| compound | system | method | remark | result |
|---|---|---|---|---|
| clean Si(001)-2×1 | reaction SiH2Cl2(g) → SiH2Cl* + Cl* (dissociative adsorption; the two halves go to the two atoms of one dimer) at whichever two nearby dimer atoms give the lowest path (bare Si and bare Si), 2.36 nm² cell | r2SCAN+rVV10 | - | zero-point correction to Ea from the adsorbed state -0.01 eV; ΔZPE of the transition state relative to the separated reactants 0.01 eV; change in zero-point energy on adsorption, before reaction 0.02 eV; ΔE_ZPE of the product state, referenced to the separated reactants 0.02 eV |
| P42/nmc tetragonal ZrO2 containing 12.5% indium and 12.5% tantalum on the metal sites | stress-free, one quasi-random Zr24In4Ta4O64 cell | LDA | the same calculation in r2SCAN+rVV10 missed its lab check | orientationally averaged static dielectric constant, clamped cell 50.9; smallest principal value of εr^S (static) 20.0; intermediate principal component of the static permittivity tensor (clamped) 52.7; highest principal static k value at fixed strain 79.9 |
| bare W(110) as against amorphous SiO2 with 4.1 × 10¹⁴ OH/cm² | initial uptake of Hf(NO3)4 after the inhibitor acetylacetone (enol) (100 Pa; a full layer wherever it stays), precursor at 10 Pa | transition-state theory on r2SCAN+rVV10 (no better than guessing on published processes) | this method missed its lab check on sticking probabilities; first steps on ideal surfaces, not a film's selectivity; one patch of a glass that a learned potential made; the limits are for a further step that takes 1 s or no time; the slab has a lower form; this approach missed its lab check on selectivity; uptake on W(110) may be too high | lower bound on log10(r_uptake on W(110) / r_uptake on SiO2) at 150 °C 0.0; upper limit of log10(R_W(110)/R_SiO2) for uptake at 150 °C 1.8 |
| gaseous CdH⁻ | singlet, anion of: cadmium monohydride | ωB97X-D3(BJ) | - | charge on the Cd atom from Hirshfeld population analysis (HPA) -0.60 e; charge on the H atom from Hirshfeld population analysis (HPA) -0.40 e |